When calcium on the carbon site (Ca_C) in 3C-SiC (q = +2, Ca relaxed off-site, no electron–phonon scattering, defect density 1e20 cm⁻³) is calculated with r²SCAN + T-matrix and Boltzmann transport (remark: this method missed its lab check on dopants that give free carriers; the defect's scattering is probably a little low; may not be converged in the phonon mesh), the lattice thermal conductivity at 200 K is 269 W/(m K), the lattice thermal conductivity at 400 K is 151 W/(m K) and the lattice thermal conductivity at 600 K is 110 W/(m K).